Computed values

β-Si3N4(0001) with 6.0 OH and 6.0 NH per nm², reaction O-H* + Hf(OtBu)4 → O-Hf(OtBu)3* + tBuOH (Hf(OtBu)4 = tetrakis(tert-butoxo)hafnium), 1.50 nm² cell, gas at 10 Pa
functional: transition-state theory on optB88-vdW//r2SCAN+rVV10
remark: r2SCAN+rVV10 missed its lab check on sticking probabilities; the slab has a lower form
log10 of the net turnover frequency in s⁻¹ at 150 °C, neglecting competing reactions: 3.8
log10 of the net turnover frequency in s⁻¹ at 250 °C, neglecting competing reactions: 2.1
log10 of the net turnover frequency in s⁻¹ at 350 °C, neglecting competing reactions: 0.7
log10 of the net turnover frequency in s⁻¹ at 450 °C, neglecting competing reactions: -0.3

methylated amorphous SiO2 (a model of SiOCH), with 2.8 Si-CH3 and 1.4 OH per nm², carrying the product of O-H* + Ru(dmbd)(CO)3 → O-Ru(CO)3(dmbd·H)*, reaction Ru(CO)3(dmbd·H)* + H2 → RuH(CO)3(dmbd·H)* + H* (with that H on an atom that held the fragment), 1.45 nm² cell, gas at 10 Pa
functional: transition-state theory on HSE06-D3(BJ)//r2SCAN+rVV10
remark: not checked against measurements; one patch of a glass that a learned potential made; the product can fall back, so it assumes a further step that takes 1 s; the slab may have a lower form; with estimated vibrations
log10 of the net turnover frequency in s⁻¹ at 150 °C, neglecting competing reactions: -13.9
log10 of the net turnover frequency in s⁻¹ at 250 °C, neglecting competing reactions: -13.2
log10 of the net turnover frequency in s⁻¹ at 350 °C, neglecting competing reactions: -12.7
log10 of the net turnover frequency in s⁻¹ at 450 °C, neglecting competing reactions: -12.4

Cu (111), bare, reaction HfCp(NMe2)3 → C11H22HfN3* + H* (by C-H scission; HfCp(NMe2)3 = (cyclopentadienyl)tris(dimethylamido)hafnium) at a full inhibitor layer of benzenethiol (bound by PhSH → C6H5S* + ½ H2; 5.4 per nm²), 1.48 nm² cell, gas at 10 Pa
functional: transition-state theory on r2SCAN+rVV10
remark: not checked against measurements; a surface atom is drawn up, over an unknown barrier; from a constrained structure, not a true saddle; its electronic state is in doubt; the final products' energy is unknown; with estimated vibrations
log10 of the net turnover frequency in s⁻¹ at 150 °C, neglecting competing reactions: -40.5
log10 of the net turnover frequency in s⁻¹ at 250 °C, neglecting competing reactions: -33.3
log10 of the net turnover frequency in s⁻¹ at 350 °C, neglecting competing reactions: -28.3

a-Al₂O₃ (7.2 OH/nm²), reaction O-H* + SiH3Me → O-SiH2Me* + H2 (SiH3Me = methylsilane), 1.11 nm² cell, gas at 10 Pa
functional: transition-state theory on optB88-vdW//r2SCAN+rVV10
remark: r2SCAN+rVV10 missed its lab check on sticking probabilities; a higher saddle may lie on the way; includes a surface proton's move; one patch of a glass that a learned potential made; other bonds change too; the slab has a lower form
log10 of the net turnover frequency in s⁻¹ at 150 °C, neglecting competing reactions: -4.0
log10 of the net turnover frequency in s⁻¹ at 250 °C, neglecting competing reactions: -3.4
log10 of the net turnover frequency in s⁻¹ at 350 °C, neglecting competing reactions: -3.0
log10 of the net turnover frequency in s⁻¹ at 450 °C, neglecting competing reactions: -2.7

bare Mo(110), reaction Mo(NMe2)4 → C8H23MoN4* + H* (by C-H scission; Mo(NMe2)4 = tetrakis(dimethylamido)molybdenum) at a full inhibitor layer of aniline (bound by aniline → C6H6N* + ½ H2; 2.6 per nm²), 1.54 nm² cell, gas at 10 Pa
functional: transition-state theory on optB88-vdW//r2SCAN+rVV10
remark: not checked against measurements; an unconfirmed saddle; assumes that the H is carried off; other bonds change too; the inhibitors move aside, over an unknown barrier; with estimated vibrations
log10 of the net turnover frequency in s⁻¹ at 150 °C, neglecting competing reactions: -14.1
log10 of the net turnover frequency in s⁻¹ at 250 °C, neglecting competing reactions: -12.4
log10 of the net turnover frequency in s⁻¹ at 350 °C, neglecting competing reactions: -11.3

bare TiN(100) slab, reaction Ru(chd)(CO)3 → C9H7O3Ru* + H* (by C-H scission, on the surface's metal atoms; Ru(chd)(CO)3 = tricarbonyl(1,3-cyclohexadiene)ruthenium), 1.16 nm² cell, gas at 10 Pa
functional: transition-state theory on rev-vdW-DF2//r2SCAN+rVV10
remark: this method missed its lab check on sticking probabilities; a higher saddle may lie on the way; assumes that the H is carried off
log10 of the net turnover frequency in s⁻¹ at 150 °C, neglecting competing reactions: -2.3
log10 of the net turnover frequency in s⁻¹ at 250 °C, neglecting competing reactions: -2.2
log10 of the net turnover frequency in s⁻¹ at 350 °C, neglecting competing reactions: -2.1
log10 of the net turnover frequency in s⁻¹ at 450 °C, neglecting competing reactions: -2.0

W (110), bare, reaction Mo(NMe2)4 → C8H23MoN4* + H* (by C-H scission; Mo(NMe2)4 = tetrakis(dimethylamido)molybdenum) at a full inhibitor layer of aniline (bound by aniline → C6H6N* + ½ H2; 2.0 per nm²), 1.48 nm² cell, gas at 10 Pa
functional: transition-state theory on optB88-vdW//r2SCAN+rVV10
remark: not checked against measurements; an unconfirmed saddle; assumes that the H is carried off; with estimated vibrations
log10 of the net turnover frequency in s⁻¹ at 150 °C, neglecting competing reactions: -1.3
log10 of the net turnover frequency in s⁻¹ at 250 °C, neglecting competing reactions: -2.3
log10 of the net turnover frequency in s⁻¹ at 350 °C, neglecting competing reactions: -2.9

Ru(0001), with a full layer of H in fcc hollows, reaction MoO2Cl2 → MoOCl2* + O*, 1.01 nm² cell, gas at 10 Pa
functional: transition-state theory on r2SCAN+rVV10
remark: this method missed its lab check on sticking probabilities; another reaction may be faster; the product can fall back, so it assumes a further step that takes 1 s
log10 of the net turnover frequency in s⁻¹ at 150 °C, neglecting competing reactions: -17.0
log10 of the net turnover frequency in s⁻¹ at 250 °C, neglecting competing reactions: -16.3
log10 of the net turnover frequency in s⁻¹ at 350 °C, neglecting competing reactions: -15.7
log10 of the net turnover frequency in s⁻¹ at 450 °C, neglecting competing reactions: -15.3

amorphous HfO2 with 6.7 OH per nm², reaction O-H* + Hf(MeCp)2Me2 → O-Hf(MeCp)Me2* + MeCpH (Hf(MeCp)2Me2 = dimethylbis(methylcyclopentadienyl)hafnium), 1.19 nm² cell, gas at 10 Pa
functional: transition-state theory on ωB97M-V//r2SCAN+rVV10
remark: r2SCAN+rVV10 missed its lab check on sticking probabilities; a lower path may exist; crowded by its periodic images; one patch of a glass that a learned potential made; with estimated vibrations
log10 of the net turnover frequency in s⁻¹ at 150 °C, neglecting competing reactions: -7.2
log10 of the net turnover frequency in s⁻¹ at 250 °C, neglecting competing reactions: -4.0
log10 of the net turnover frequency in s⁻¹ at 350 °C, neglecting competing reactions: -3.5
log10 of the net turnover frequency in s⁻¹ at 450 °C, neglecting competing reactions: -3.4

Co (0001), bare, reaction C2H3O2* → C2H3O* + O* at a full inhibitor layer of acetic acid (bound by AcOH → C2H3O2* + ½ H2; 6.8 per nm²), 1.47 nm² cell
functional: transition-state theory on r2SCAN+rVV10
remark: this method missed its lab check on layers' densities and losses; faster ways of decomposing weren't searched; other bonds change too; the product can fall back, so it assumes a further step that takes 1 s; the products may lie far above their lowest places
log10 of the net turnover frequency in s⁻¹ at 150 °C, neglecting competing reactions: -13.1
log10 of the net turnover frequency in s⁻¹ at 250 °C, neglecting competing reactions: -10.6
log10 of the net turnover frequency in s⁻¹ at 350 °C, neglecting competing reactions: -8.9
log10 of the net turnover frequency in s⁻¹ at 450 °C, neglecting competing reactions: -7.7

amorphous Ta2O5 with 4.7 OH per nm², reaction O-H* + Hf(NO3)4 → O-Hf(NO3)3* + HNO3, 1.27 nm² cell, gas at 10 Pa
functional: transition-state theory on rev-vdW-DF2//r2SCAN+rVV10
remark: this method missed its lab check on sticking probabilities; one patch of a glass that a learned potential made; the saddle may be that of another motion; the slab has a lower form
log10 of the net turnover frequency in s⁻¹ at 150 °C, neglecting competing reactions: -0.9
log10 of the net turnover frequency in s⁻¹ at 250 °C, neglecting competing reactions: 1.9
log10 of the net turnover frequency in s⁻¹ at 350 °C, neglecting competing reactions: 2.8
log10 of the net turnover frequency in s⁻¹ at 450 °C, neglecting competing reactions: 2.2